With DFT-r2SCAN, we obtain for α-Bi2O3 (space group P21/c) (no spin) an E$_{form}$ of -1.28 eV/atom. Experimentally, Bi2O3 (P21/c) has a formation enthalpy of -573.9 kJ/mol.
Calculations on Ga3 Sb3 Zr10 (space group P$\bar{6}$2m, hexagonal) with r2SCAN+rVV10 yield an E$_{form}$ of -0.74 eV/atom.
Calculations on Bi1 Cu1 Pd1 S3 (space group P2$_1$2$_1$2$_1$, orthorhombic) with r2SCAN+rVV10 yield an E$_{form}$ of -0.44 eV/atom.
Calculations on O11 Sr1 Ta4 (space group P6$_3$22, hexagonal) with r2SCAN+rVV10 yield an E$_{form}$ of -3.26 eV/atom.
With DFT-HSE06, we obtain for Be1 N2 Sr2 (space group I4/mmm, tetragonal) an E$_{form}$ of -0.81 eV/atom.
Calculations on Te4 Ti5 (space group I4/m, tetragonal) (no spin) with r2SCAN+rVV10 yield an E$_{form}$ of -0.79 eV/atom.
Calculations on Mg7 O64 Sn1 Zn56 (space group Cm, monoclinic) with DFT-r2SCAN yield an E$_{form}$ of -1.76 eV/atom.
Calculations on Tb2SBr2 (space group R-3m) with r2SCAN+D4 yield an E$_{form}$ of -2.16 eV/atom.
With DFT-r2SCAN, we obtain for Ga2 Nb1 (space group I4$_1$/amd, tetragonal) an E$_{form}$ of -0.34 eV/atom.
Calculations on Sr12Al14O33 (space group I-4) with DFT-r2SCAN yield an E$_{form}$ of -3.26 eV/atom.
Calculations on TaO2 (space group P21/c) with DFT-r2SCAN yield an E$_{form}$ of -2.85 eV/atom.
Calculations on Al3 N5 Sr3 (space group P$\bar{1}$, triclinic) with r2SCAN+rVV10 yield an E$_{form}$ of -1.35 eV/atom.